When ScAlN₂ [#129] is calculated with DFT-PBEsol, the C44 is 197.9 GPa, the ν_H is 0.193, the longitudinal sound velocity v_l (polycrystalline) is 10.40 km s⁻¹, the isotropic aggregate V_S is 6.417 km s⁻¹ and the Debye temperature derived from elastic moduli is 981.5 K.